DFT results

When an In atom (bonded to 5 O; 3.89 Å from the defect) at an O vacancy holding two H (charge +2; as one H on metal and a hydroxyl; the missing O was bonded to 1 Ga and 3 Zn; nearest metals Zn at 1.8 Å, Zn at 1.9 Å, Zn at 2.7 Å, Ga at 3.1 Å and In at 3.4 Å) in amorphous InGaZnO4 is calculated with LAK on r2SCAN geometries (remark: such values missed their lab check, which had only other elements; a learned potential made the glass), the quadrupole coupling C_Q of ¹¹⁵In is 249 MHz.